| crystal | case | functional | remark | effective coordination number of La | largest displacement of La from its ideal site [Å] | mean bond length of Ti [Å] | shortest bond of Ti [Å] | effective coordination number of Ti | largest displacement of Ti from its ideal site [Å] |
|---|---|---|---|---|---|---|---|---|---|
| Ruddlesden-Popper Sr5Ti4O13 supercell (2 f.u.) containing 1 La on the Sr sublattice and 1 Al on the Ti sublattice | most stable configuration found, fully relaxed cell, C2 symmetry | r2SCAN+rVV10 | not checked against measurements | 11.1 | 0.13 | 1.949 | 1.884 | 6 | 0.07 |